Computed values

We ran DFT (r2SCAN) on an O atom (bonded to 2 In and 1 Ga; 3.84 Å from the defect) at interstitial H (charge +1; as a hydroxyl; nearest metals In at 2.5 Å, Zn at 2.6 Å, In at 2.8 Å, In at 2.8 Å and Zn at 2.8 Å) in amorphous In-Ga-Zn-O (In:Ga:Zn = 3:1:1) (remark: such values missed their lab check; a learned potential made the glass; includes a lasting rearrangement of the glass) and found that its quadrupole coupling C_Q of ¹⁷O is -3.35 MHz and its field-gradient asymmetry η is 0.85.